We ran r2SCAN+rVV10 on TiRuP in P-62m and found that its bulk modulus is 241 GPa. We ran r2SCAN+rVV10 on (OF2)(PF5) in P-1 and found that its bulk modulus is 11 GPa. We ran r2SCAN+rVV10 on ordered GeSe0.75S0.25 in P-1 and found that its bulk modulus is 29 GPa. We ran r2SCAN+U on the calcium nickel palladium oxide CaNi2PdO6 in Cmmm and found that its bulk modulus is 138 GPa. When MgNi2O4 in P2/m is calculated with r2SCAN+U, the bulk modulus is 152 GPa. We ran r2SCAN on Fe6GeTe4Se4 in C222 and found that its bulk modulus is 18 GPa. When the gallium aluminum phosphide Ga2AlP3 in P3m1 is calculated with r2SCAN, the bulk modulus is 89 GPa. When FeS2O6 in P-1 is calculated with r2SCAN+U, the bulk modulus is 34 GPa. When Ta in Im-3m is calculated with r2SCAN, the bulk modulus is 204 GPa. As measured, it has a bulk modulus of 191 GPa (bcc). When ZnSi2S in R3m is calculated with r2SCAN+rVV10, the bulk modulus is 84 GPa. When ScTc2SiC in Cmcm is calculated with r2SCAN, the bulk modulus is 191 GPa. We ran r2SCAN+U on the bismuth nickel oxide Bi2NiO6 in Pbcn and found that its bulk modulus is 136 GPa.